crystal & space group & method & ΔEf [eV atom⁻¹] \\
\hline
Mg3Cd3Zn4Sn2 & I4/mmm, no. 139 & r2SCAN meta-GGA & 0.03 \\
ZrTe2S6 & C2/m, no. 12 & vdW-DF2 & -0.57 \\